Calculated properties

When the aqueous [In(NO3)3(H2O)3] complex (octahedral, singlet, ligand bound by 3 O; ligand, in any protonation state: nitrate) is calculated with ωB97M-V/SMD//B3LYP-D4 with no outer waters, the lowest Wiberg bond order from In to the ligand's O is 0.35, the highest Wiberg bond order from In to the ligand's O is 0.36, the WBI_min(In–OH2) is 0.31 and the max Wiberg BO for In–aqua bonds is 0.33.